When the gas-phase reaction GaH2Br → GaH2 + Br is calculated with PBE0-D3(BJ), the Ga-Br distance to the leaving ligand in the reactant is 2.284 Å, the total Wiberg-Mayer bond order to the leaving ligand is 1.08, the relaxed force constant of the bond that breaks is 199 N/m, the Bader charge on the leaving ligand in the reactant is -0.55 e and the electronic dissociation energy to unrelaxed fragments is 409 kJ/mol.